1. orthorhombic CsTmSiS4 (P212121): r2SCAN+rVV10 and r2SCAN (remark: signs depend on the cell's orientation) piezoelectric coefficient e14 0.01 C/m2, piezoelectric coefficient e25 0.02 C/m2, piezoelectric coefficient e36 -0.04 C/m2
2. CuAu-ordered GaAs$_{0.5}$P$_{0.5}$: r²SCAN (remark: signs depend on the cell's orientation) piezoelectric coefficient e15 -0.20 C/m2, piezoelectric coefficient e31 -0.19 C/m2
3. rhombohedral ordered Hg$_{0.2}$Cd$_{0.8}$Te (#160): r2SCAN+rVV10 and r2SCAN (remark: signs depend on the cell's orientation) piezoelectric coefficient e15 -0.05 C/m2, piezoelectric coefficient e22 -0.08 C/m2, piezoelectric coefficient e31 -0.05 C/m2, piezoelectric coefficient e33 0.11 C/m2
4. Tm(HCO2)3 (R3m): r²SCAN (remark: signs depend on the cell's orientation) piezoelectric coefficient e15 -0.13 C/m2, piezoelectric coefficient e22 0.23 C/m2, piezoelectric coefficient e31 -0.02 C/m2, piezoelectric coefficient e33 -0.33 C/m2
5. Nb2Ru3Si2 (R3m): r²SCAN (remark: signs depend on the cell's orientation) piezoelectric coefficient e15 -0.46 C/m2, piezoelectric coefficient e22 0.06 C/m2, piezoelectric coefficient e31 -0.14 C/m2, piezoelectric coefficient e33 0.77 C/m2
6. triclinic Zr$_7$O$_{11}$N$_2$ (#1): r²SCAN (remark: signs depend on the cell's orientation) piezoelectric coefficient e21 -0.44 C/m2, piezoelectric coefficient e22 0.06 C/m2, piezoelectric coefficient e23 -0.30 C/m2, piezoelectric coefficient e24 0.19 C/m2, piezoelectric coefficient e25 -0.23 C/m2, piezoelectric coefficient e26 -0.44 C/m2
7. orthorhombic ZnGaON (#26): r²SCAN (remark: signs depend on the cell's orientation) piezoelectric coefficient e15 0.35 C/m2, piezoelectric coefficient e24 0.28 C/m2, piezoelectric coefficient e31 0.64 C/m2, piezoelectric coefficient e32 0.60 C/m2, piezoelectric coefficient e33 -0.64 C/m2
8. triclinic V$_5$W$_3$O$_{20}$ (#1): r2SCAN+U and HSE06 (remark: signs depend on the cell's orientation) piezoelectric coefficient e11 -0.23 C/m2, piezoelectric coefficient e12 0.08 C/m2, piezoelectric coefficient e13 0.05 C/m2, piezoelectric coefficient e14 0.01 C/m2, piezoelectric coefficient e15 0.00 C/m2, piezoelectric coefficient e16 0.00 C/m2
9. orthorhombic Ga$_5$As$_2$PS$_3$ (#25): r²SCAN (remark: signs depend on the cell's orientation) piezoelectric coefficient e15 -0.28 C/m2, piezoelectric coefficient e24 -0.15 C/m2, piezoelectric coefficient e31 -0.17 C/m2, piezoelectric coefficient e32 0.05 C/m2, piezoelectric coefficient e33 0.01 C/m2
10. triclinic Be$_2$(BO$_3$)(OH)·H$_2$O (#1): r2SCAN+rVV10 and r2SCAN (remark: signs depend on the cell's orientation) piezoelectric coefficient e21 0.30 C/m2, piezoelectric coefficient e22 0.34 C/m2, piezoelectric coefficient e23 0.27 C/m2, piezoelectric coefficient e24 0.00 C/m2, piezoelectric coefficient e25 0.02 C/m2, piezoelectric coefficient e26 -0.09 C/m2
11. orthorhombic Ca$_2$AlCrO$_5$ (#46): r2SCAN+U and HSE06 (remark: signs depend on the cell's orientation) piezoelectric coefficient e15 -0.33 C/m2, piezoelectric coefficient e24 -0.09 C/m2, piezoelectric coefficient e31 -0.79 C/m2, piezoelectric coefficient e32 -0.41 C/m2, piezoelectric coefficient e33 0.23 C/m2
12. orthorhombic LiGaSe$_2$ (#33): r²SCAN (remark: signs depend on the cell's orientation) piezoelectric coefficient e15 -0.10 C/m2, piezoelectric coefficient e24 -0.05 C/m2, piezoelectric coefficient e31 -0.08 C/m2, piezoelectric coefficient e32 -0.11 C/m2, piezoelectric coefficient e33 0.11 C/m2